## reaction ZrCpCl3* + H* → ZrCl3* + CpH* on Al-terminated D023-ZrAl3(110)
harmonic transition-state theory on rev-vdW-DF2 results
remark: this method missed its lab check on barriers; only an estimate, as no saddle converged
log10 of the forward rate constant in s⁻¹ at 200 °C, per site at unit coverages: -8.1
log10 of the forward rate constant in s⁻¹ at 300 °C, per site at unit coverages: -4.5
log10 of the forward rate constant in s⁻¹ at 400 °C, per site at unit coverages: -2.0
log10(k_rev/s⁻¹) at 300 °C, per site at unit coverages: 1.9

## Ta₄N₅ (I4/m, tetragonal), Nb in an interstitial position (Nbᵢ)
RPBE on r2SCAN geometries results
remark: not checked against measurements
Nb defect formation energy (reference: elemental bulk Nb): 0.78 eV